LC-ωPBE-D3(BJ)/SMD//B3LYP-D4 with no outer waters run on aqueous conversion of [Fe(C2H4NO2)2(H2O)2]⁺ (octahedral, sextet, ligand bound by 2 amine N and 2 carboxyl O) to [Fe(C2H4NO2)(C2H5NO2)(OH)(H2O)2]⁺ (octahedral, sextet, ligand bound by 1 amine N and 2 carboxyl O, protonated at amine N), balanced by liquid water; ligand, in any protonation state: glycinate (remark: not checked against measurements) finished: standard Gibbs energy change at 25 °C = 14.4 kJ/mol
PBE0-D3(BJ)/SMD//B3LYP-D4 with no outer waters run on aqueous conversion of [Hf(C2H3O2)2(OH)2(H2O)2] (pentagonal bipyramidal, singlet, ligand bound by 3 carboxyl O) to [Hf(C2H3O2)2(OH)2(H2O)] (pentagonal bipyramidal, singlet, ligand bound by 4 carboxyl O), balanced by liquid water; ligand, in any protonation state: acetate (remark: not checked against measurements) finished: standard Gibbs energy change at 25 °C = 4.3 kJ/mol
ωB97M-V/SMD//B3LYP-D4 with no outer waters run on aqueous conversion of [Sn(C6H4O2)(H2O)2] (distorted seesaw, singlet, ligand bound by 2 phenolic O) to [Sn(C6H4O2)] (bent, singlet, ligand bound by 2 phenolic O), balanced by liquid water; ligand, in any protonation state: catecholate (remark: not checked against measurements) finished: standard Gibbs energy change at 25 °C = 11.1 kJ/mol
PBE0-D3(BJ)/SMD//B3LYP-D4 with no outer waters run on aqueous conversion of [Hg(C2H3N3)(H2O)5]²⁺ (octahedral, singlet, ligand bound by 1 ring N, protonated at ring N) to [Hg(C2H3N3)(H2O)4]²⁺ (trigonal bipyramidal, singlet, ligand bound by 1 ring N, protonated at ring N), balanced by liquid water; ligand, in any protonation state: 1,2,4-triazole (remark: not checked against measurements) finished: standard Gibbs energy change at 25 °C = -2.8 kJ/mol